orthorhombic La2Ga3Ge (Pmm2, orthorhombic) was studied in r2SCAN, where its worst-axis resistivity scaling figure of merit ρ0 × λ equals 28.2 ×10⁻¹⁶ Ω m².